DFT results

Crystal, Symmetry, Functional, Result
AsCuNa2S4, "I-42m, No. 121", HSE06, D_calc 2.804 g cm⁻³; average nearest-neighbour interatomic distance 2.341 Å; lattice parameter along the a axis 5.387 Å; c lattice constant 12.76 Å; average nearest-neighbor distance at the 4-coordinate As site 2.183 Å
BaCaOSe, "P6_3mc, No. 186", PBEsol, Voigt–Reuss–Hill shear modulus 18.10 GPa; Young's modulus (Voigt–Reuss–Hill average) 48.21 GPa; elastic modulus C11 69.15 GPa; elastic modulus C12 37.02 GPa; elastic modulus C13 38.73 GPa